Computed values

Task: estimate the TASK result for near-interface V_O, SiO$_{2}$ on the polar faces of Al$_{0.25}$Ga$_{0.75}$N (2.7 Å into the amorphous SiO2 from interface 2, the N face, (000-1), of Al0.25Ga0.75N against SiO2, at a site bonded to 2 Si) (remark: one site in one model; a metastable level in HSE06; not converged with the cell's size; the same calculation in HSE06 missed its lab check).
Answer: thermodynamic charge transition level ε(+1/0) referenced to the Al$_{0.25}$Ga$_{0.75}$N valence band maximum 2.13 eV